| Crystal | Case | Method | Remark | Result |
|---|---|---|---|---|
| bare Ru(0001) | reaction FC6H4NH2 → C6H5FN* + H* (by N-H scission), 1.01 nm² cell, gas at 10 Pa | transition-state theory on rev-vdW-DF2//r2SCAN+rVV10 | this method missed its lab check on sticking probabilities; with estimated vibrations | log10 of the rate constant of the reaction from the adsorbed state in s⁻¹ (250 °C) 5.8 |
| adsorbate-free TiN(100) | reaction HfCp(NMe2)3 → Hf(C5H5)(NMe2)2* + NMe2* (dissociative adsorption), in-plane supercell area 1.16 nm² | r2SCAN+rVV10 | this method missed its lab check on barriers; crowded by its periodic images; its electronic state is in doubt | activation barrier (from the adsorbed state) 0.88 eV; transition-state energy (relative to the separated reactants) -1.25 eV; reverse barrier 1.50 eV; overall barrier (largest rise from any state to a later one) 0.88 eV |
| amorphous In-Ga-Zn oxide (In:Ga:Zn = 2:1:1) | In atom (bonded to 5 O and 1 H; to 6 O without the defect; 2.08 Å from the defect) at an O vacancy holding one H (charge +1; as H on metal; the missing O was bonded to 3 In and 1 Zn; nearest metals Zn at 1.9 Å, In at 2.2 Å, In at 2.4 Å, In at 2.6 Å and In at 3.5 Å) | r2SCAN | such values missed their lab check, which had only other elements; a learned potential made the glass | quadrupole coupling C_Q of ¹¹⁵In -232 MHz; field-gradient asymmetry η 0.60 |
| amorphous Ga-Zn-O with Ga:Zn = 1:2 | Zn atom (neighbours O at 1.89, 1.90, 2.06, 2.22 and 2.39 Å; nearest metal Ga at 2.75 Å; 2.97 Å from the defect) at interstitial H (charge 0; as H on metal; nearest metals Zn at 1.7 Å, Zn at 1.9 Å, Zn at 2.9 Å, Zn at 3.0 Å and Ga at 3.1 Å) | LAK on r2SCAN geometries | a learned potential made the glass; the isotropic part lacks core polarization; this form is never the stable one in HSE06 | isotropic ⁶⁷Zn hyperfine coupling -10.9 MHz; principal ⁶⁷Zn hyperfine value (smallest in size) -9.8 MHz; principal ⁶⁷Zn hyperfine value (middle in size) -10.5 MHz; principal ⁶⁷Zn hyperfine value (largest in size) -12.6 MHz |